Calculated properties

Task: estimate the DFT-LDA result for ordered Sn0.625Ge0.375O (space group I4mm) (lattice parameters set to Pb5Ge3O8 values).
Answer: m_h* (harmonic average over directions) 1.205 mₑ